{"compound": "gaseous InH(NH3)", "system": "name: amminehydridoindium", "method": "CCSD(T)//ωB97X-D3(BJ)", "remark": "not checked against measurements", "vertical IE [eV]": 7.19, "adiabatic ionization potential [eV]": 6.98, "EA (adiabatic, anion made up of loosely associated fragments) [eV]": 0.09, "anion VDE (anion is a weakly bound complex of fragments) [eV]": 0.40}
{"compound": "gaseous FeH2(CO)", "system": "name: carbonyldihydridoiron", "method": "CCSD(T)//ωB97X-D3(BJ)", "remark": "not checked against measurements; a ground state's spin is unsure", "vertical IE [eV]": 8.81, "AIE (cation rearranges) [eV]": 6.61}
{"compound": "gaseous GeMe3(NMe2)", "system": "name: (dimethylamino)trimethylgermane", "method": "r2SCAN-D4//ωB97X-D3(BJ)", "remark": "not checked against measurements", "vertical IE [eV]": 7.55, "adiabatic ionization potential [eV]": 6.97}
{"compound": "gaseous AlH(NCO)", "system": "name: hydrido(isocyanato)aluminium", "method": "B2GP-PLYP-D3(BJ)//ωB97X-D3(BJ)", "remark": "not checked against measurements", "vertical IE [eV]": 8.16, "adiabatic ionization potential [eV]": 7.26, "vertical electron affinity (VEA) [eV]": 1.11, "AEA [eV]": 1.53, "negative-ion vertical detachment energy [eV]": 1.90}
{"compound": "gaseous ZrO2", "system": "name: zirconium dioxide", "method": "ωB97M-V//ωB97X-D3(BJ)", "remark": "not checked against measurements", "vertical IE [eV]": 9.23, "vertical electron affinity (VEA) [eV]": 1.48, "AEA [eV]": 1.54, "negative-ion vertical detachment energy [eV]": 1.61}
{"compound": "gaseous MeSH", "system": "name: methanethiol", "method": "PBE0-D3(BJ)//ωB97X-D3(BJ)", "vertical IE [eV]": 9.32, "adiabatic ionization potential [eV]": 9.23}
{"compound": "gaseous W(CO)3", "system": "name: tricarbonyltungsten", "method": "ωB97M-V//ωB97X-D3(BJ)", "remark": "not checked against measurements", "vertical IE [eV]": 7.93, "adiabatic ionization potential [eV]": 7.76, "vertical electron affinity (VEA) [eV]": 1.62, "AEA [eV]": 1.68, "negative-ion vertical detachment energy [eV]": 1.74}
{"compound": "gaseous In(SiH3)2", "system": "name: bis(silyl)indium", "method": "r2SCAN-D4//ωB97X-D3(BJ)", "remark": "not checked against measurements", "vertical IE [eV]": 6.97, "adiabatic ionization potential [eV]": 6.15, "vertical electron affinity (VEA) [eV]": 1.20, "AEA [eV]": 1.94, "negative-ion vertical detachment energy [eV]": 2.39}
{"compound": "gaseous POI2", "system": "name: diiodooxophosphorus", "method": "PBE0-D3(BJ)//ωB97X-D3(BJ)", "remark": "not checked against measurements", "vertical IE [eV]": 9.00, "adiabatic ionization potential [eV]": 8.28, "vertical electron affinity (VEA) [eV]": 2.88, "AEA [eV]": 3.65, "negative-ion vertical detachment energy [eV]": 3.93}
{"compound": "gaseous ZrCl4(OMe2)", "system": "name: tetrachloro(dimethyl ether)zirconium", "method": "B2GP-PLYP-D3(BJ)//ωB97X-D3(BJ)", "remark": "not checked against measurements", "vertical IE [eV]": 10.91, "adiabatic ionization potential [eV]": 9.76, "vertical electron affinity (VEA) [eV]": 0.72, "AEA [eV]": 1.16, "negative-ion vertical detachment energy [eV]": 1.50}
{"compound": "gaseous Cu(OMe)", "system": "name: methoxocopper", "method": "B2GP-PLYP-D3(BJ)//ωB97X-D3(BJ)", "remark": "not checked against measurements", "vertical IE [eV]": 8.65, "adiabatic ionization potential [eV]": 8.45, "vertical electron affinity (VEA) [eV]": 0.98, "AEA [eV]": 1.02, "negative-ion vertical detachment energy [eV]": 1.14}
{"compound": "gaseous SiFI3", "system": "name: fluorotriiodosilane", "method": "PBE0-D3(BJ)//ωB97X-D3(BJ)", "vertical IE [eV]": 9.27, "adiabatic ionization potential [eV]": 9.27}
{"compound": "gaseous [LiH]2", "system": "name: lithium hydride dimer", "method": "ωB97M-V//ωB97X-D3(BJ)", "remark": "not checked against measurements", "vertical IE [eV]": 8.37, "adiabatic ionization potential [eV]": 7.13}
{"compound": "gaseous NiH(acac)", "system": "name: (acetylacetonato)hydridonickel", "method": "B2GP-PLYP-D3(BJ)//ωB97X-D3(BJ)", "remark": "not checked against measurements", "vertical IE [eV]": 8.91, "vertical electron affinity (VEA) [eV]": 1.33, "AEA [eV]": 1.74, "negative-ion vertical detachment energy [eV]": 1.94}
{"compound": "gaseous HfEtCl3", "system": "name: trichloro(ethyl)hafnium", "method": "ωB97M-V//ωB97X-D3(BJ)", "remark": "not checked against measurements", "vertical IE [eV]": 9.96, "adiabatic ionization potential [eV]": 9.09, "vertical electron affinity (VEA) [eV]": 0.20, "AEA [eV]": 0.77, "negative-ion vertical detachment energy [eV]": 1.82}
{"compound": "gaseous MgCp(NCO)", "system": "name: (cyclopentadienyl)(isocyanato)magnesium", "method": "PBE0-D3(BJ)//ωB97X-D3(BJ)", "remark": "not checked against measurements", "vertical IE [eV]": 9.06, "adiabatic ionization potential [eV]": 8.81, "AEA [eV]": 0.47, "negative-ion vertical detachment energy [eV]": 1.35}